Computed values

Formula & System & Functional & Remark & Result \\
\hline
bare a-Al$_{2}$O$_{3}$ & Al atom (bonded to 2 C and Cl, and to O of the surface) of intact adsorbed AlMe2Cl, adsorbed at a surface density of 0.90 × 10¹⁴ per cm² & PBEsol ΔSCF on r2SCAN+rVV10 geometries & its lab check passed, but had no case like this; one small patch, and a learned potential made the glass; at best metastable, as a reacted form is lower & core-level Al 2p3/2 binding-energy shift (relative to the substrate's own line) -0.76 eV \\
bare, unpassivated (10$\bar{1}$0) AlN & surface Al atom (bonded to 3 N, and to O of the adsorbate; 0.1 Å above the adsorbate-free surface's top heavy atom) beside reacted EtOH (split into C2H5O (on Al) and H (on N)), adsorbed at a surface density of 1.08 × 10¹⁴ per cm² & HSE06 ΔSCF on r2SCAN+rVV10 geometries & its lab check passed, but had no case like this; other products may be lower & core-level Al 2p3/2 binding-energy shift (relative to the substrate's own line) 0.39 eV \\
bare NiAl(110) & surface Al atom (bonded to 6 Ni and 4 Al, and to Cl of the adsorbate; level with the adsorbate-free surface's top heavy atom; one of 2 alike) beside reacted SOCl2 (split into OS (on Al and Ni) and 2 × Cl (on Al and Ni)), coverage 1.08 per nm² & r2SCAN ΔSCF on r2SCAN+rVV10 geometries & its lab check passed, but had no case like this; other products may be lower & core-level Al 2p3/2 binding-energy shift (relative to the substrate's own line) 0.16 eV; initial-state part of the Al 2p3/2 shift (relative to the substrate's own line) 0.43 eV; final-state (screening) part of the Al 2p3/2 shift (relative to the substrate's own line) -0.27 eV \\
bare, unpassivated (110) RuAl & surface Al atom (bonded to 6 Ru and 3 Al, and to C and Ru of the adsorbate; level with the adsorbate-free surface's top heavy atom) beside intact adsorbed tricarbonyl(1,3-cyclohexadiene)ruthenium, adsorbed at a surface density of 1.00 × 10¹⁴ per cm² & PBEsol ΔSCF on r2SCAN+rVV10 geometries & its lab check passed, but had no case like this & core-level Al 2p3/2 binding-energy shift (relative to the substrate's own line) 0.44 eV \\